Crystal  Space group  Case  Method  Remark  Result
Ti$_2$ZnPb  P4/mmm  at the lattice parameters of Ti$_2$ZnGa  HSEsol  -  D(E) averaged from about 0.2 eV below to about 0.2 eV above E$_F$ 0.414 states/eV per atom; ⟨v$_F$⟩ 5.825 10⁵ m/s
NbMo$_2$  Cmmm  at the lattice parameters of WMo$_2$  DFT-PBEsol  -  D(E) averaged from about 0.2 eV below to about 0.2 eV above E$_F$ 0.514 states/eV per atom; direction-averaged Drude plasma frequency 8.183 eV; mean ρ$_0$ × λ over crystal directions 6.754 10⁻¹⁶ Ω m²
ZnSnBi$_2$  R3m  -  DFT (r2SCAN)  -  D(E) averaged from about 0.2 eV below to about 0.2 eV above E$_F$ 0.133 states/eV per atom
Sc$_2$HfSnC  P4/mmm  -  OFR2  -  D(E) averaged from about 0.2 eV below to about 0.2 eV above E$_F$ 0.522 states/eV per atom
NaCa3Zn2  P4mm  on the lattice of SrCa3Zn2  DFT-PBEsol  -  D(E) averaged from about 0.2 eV below to about 0.2 eV above E$_F$ 0.761 states/eV per atom
Au$_6$AgPd  Cmmm  -  MS-B86bl  -  D(E) averaged from about 0.2 eV below to about 0.2 eV above E$_F$ 0.327 states/eV per atom
Ti$_6$O  P$\bar{3}$1m  under uniaxial strain of +3.6% in the [0001] direction, other dimensions fixed  r²SCAN-L  -  D(E) averaged from about 0.2 eV below to about 0.2 eV above E$_F$ 0.834 states/eV per atom; elastic strain energy 15.40 meV per atom; uniaxial tensile stress (negative in compression) 8.904 GPa
L12 TiCo$_3$  Pm$\bar{3}$m  under biaxial strain of +1.2% in the (110) plane  MS-B86bl  doubtful  D(E) averaged from about 0.2 eV below to about 0.2 eV above E$_F$ 0.786 states/eV per atom; ⟨v$_F$⟩ 2.730 10⁵ m/s; spin polarization near E$_F$ -92.32 %; largest on-site spin moment 1.267 μB; elastic strain energy 2.800 meV per atom; avg. in-plane stress (+ = tension) 3.836 GPa
CrMn$_2$Ni  P4/mmm  +1.5% strain applied along the [100] axis  optB88-vdW  doubtful  D(E) averaged from about 0.2 eV below to about 0.2 eV above E$_F$ 0.967 states/eV per atom; ⟨v$_F$⟩ 2.212 10⁵ m/s; spin polarization near E$_F$ -19.78 %; largest on-site spin moment 3.110 μB
YIrCoSi$_2$  I$\bar{4}$m2  -  DFT-PBEsol  -  D(E) averaged from about 0.2 eV below to about 0.2 eV above E$_F$ 0.419 states/eV per atom; Voigt–Reuss–Hill shear modulus 103.8 GPa; Hill-averaged Young's modulus 259.6 GPa; elastic constant C$_{11}$ 289.6 GPa; elastic constant C$_{12}$ 128.9 GPa; elastic constant C$_{13}$ 107.7 GPa
Ca$_2$CuSi  Amm2  at the lattice parameters of Ca$_2$IrSi  hybrid DFT (HSE06)  -  D(E) averaged from about 0.2 eV below to about 0.2 eV above E$_F$ 0.487 states/eV per atom; ⟨v$_F$⟩ 4.437 10⁵ m/s
LaCo2B2  Fddd  on the lattice of YCo2B2  HSE12s  -  D(E) averaged from about 0.2 eV below to about 0.2 eV above E$_F$ 0.343 states/eV per atom
Au2In  Fd-3m  -  MS-PBEl  doubtful  D(E) averaged from about 0.2 eV below to about 0.2 eV above E$_F$ 0.432 states/eV per atom
AlZrIn$_6$  P4/mmm  at the lattice parameters of MgZrIn$_6$  DFT (r2SCAN)  -  D(E) averaged from about 0.2 eV below to about 0.2 eV above E$_F$ 0.351 states/eV per atom
WTaCu2  P-6m2  -  hybrid DFT (HSE06)  -  D(E) averaged from about 0.2 eV below to about 0.2 eV above E$_F$ 0.573 states/eV per atom; ⟨v$_F$⟩ 5.771 10⁵ m/s
NiS$_2$  P$\bar{3}$m1  at the lattice parameters of NiSe$_2$  SG4  -  D(E) averaged from about 0.2 eV below to about 0.2 eV above E$_F$ 0.527 states/eV per atom; ⟨v$_F$⟩ 3.187 10⁵ m/s
RhPt2Ga2  P-3m1  -  DFT-PBEsol  -  D(E) averaged from about 0.2 eV below to about 0.2 eV above E$_F$ 0.218 states/eV per atom; Voigt–Reuss–Hill shear modulus 66.89 GPa; Hill-averaged Young's modulus 179.7 GPa; elastic constant C$_{11}$ 285.5 GPa; elastic constant C$_{12}$ 145.8 GPa; elastic constant C$_{13}$ 141.0 GPa
InGa$_3$P$_3$Bi  R3m  -  DFT (LDA)  -  D(E) averaged from about 0.2 eV below to about 0.2 eV above E$_F$ 0.098 states/eV per atom
Ta2Si  P-3m1  -2% biaxial strain in the (10-10) plane  r²SCAN+rVV10  -  D(E) averaged from about 0.2 eV below to about 0.2 eV above E$_F$ 0.365 states/eV per atom; ⟨v$_F$⟩ 5.220 10⁵ m/s; elastic strain energy 6.676 meV per atom; avg. in-plane stress (+ = tension) -3.199 GPa
LaYPtPd  F-43m  -  hybrid DFT (HSE06)  -  D(E) averaged from about 0.2 eV below to about 0.2 eV above E$_F$ 0.522 states/eV per atom; ⟨v$_F$⟩ 6.914 10⁵ m/s
ScAl$_2$Si  Cmcm  -  AM05  -  D(E) averaged from about 0.2 eV below to about 0.2 eV above E$_F$ 0.491 states/eV per atom
HfPtSSe$_3$  P3m1  at 6 GPa  HSE06+D3(BJ)  -  D(E) averaged from about 0.2 eV below to about 0.2 eV above E$_F$ 0.065 states/eV per atom
CoSn2  I4/mcm  +2.4% uniaxial strain along [100]  DFT-PBEsol  -  D(E) averaged from about 0.2 eV below to about 0.2 eV above E$_F$ 0.481 states/eV per atom; elastic strain energy 6.019 meV per atom; uniaxial tensile stress (negative in compression) 4.529 GPa
LaScIn  P4/nmm  -  r²SCAN+SOC  -  D(E) averaged from about 0.2 eV below to about 0.2 eV above E$_F$ 1.497 states/eV per atom
TaNb2VC4  P3m1  -  DFT-PBEsol  -  D(E) averaged from about 0.2 eV below to about 0.2 eV above E$_F$ 0.646 states/eV per atom
Sr$_2$CaAg  P4mm  -  HISS  -  D(E) averaged from about 0.2 eV below to about 0.2 eV above E$_F$ 0.869 states/eV per atom
TiP-type ZrAs  P63/mmc  started as P63/mmc  DFT (LDA)  -  D(E) averaged from about 0.2 eV below to about 0.2 eV above E$_F$ 0.300 states/eV per atom
ordered Hf$_{0.25}$Ti$_{0.75}$C  Cmmm  at the lattice parameters of NbTi$_3$C$_4$  LDA+SOC  -  D(E) averaged from about 0.2 eV below to about 0.2 eV above E$_F$ 0.148 states/eV per atom
Hf$_3$RuCN$_3$  Pm$\bar{3}$m  -  DFT (r2SCAN)  -  D(E) averaged from about 0.2 eV below to about 0.2 eV above E$_F$ 0.226 states/eV per atom
Ti$_2$As$_3$S  P4mm  -  WC  doubtful  D(E) averaged from about 0.2 eV below to about 0.2 eV above E$_F$ 0.338 states/eV per atom
Ca$_3$IrC$_4$  C2/m  -  HSEsol  -  D(E) averaged from about 0.2 eV below to about 0.2 eV above E$_F$ 0.169 states/eV per atom
Y$_2$Ag$_2$Te  P$\bar{6}$m2  -  HSEsol  -  D(E) averaged from about 0.2 eV below to about 0.2 eV above E$_F$ 0.802 states/eV per atom